transition-state theory on optB88-vdW//r²SCAN+rVV10 gives the reaction Ru(PhEt)(Et-chd·H)* + H2 → Ru(Et-chd·H)(H2)* + PhEt (with further changes of bonds) on a-HfO$_2$ with 6.7 OH groups per nm² after chemisorption of Ru(PhEt)(Et-chd) at a surface O-H site to form O-Ru(PhEt)(Et-chd·H)* (lateral cell area 1.19 nm², under 10 Pa of gas) (remark: not checked against measurements; a lower path may exist; one patch of a glass that a learned potential made; the precursor's own reaction is doubtful; the saddle covers only part of the step; with estimated vibrations) a log10 of the rate constant of the reaction from the adsorbed state in s⁻¹ (250 °C) of -0.5.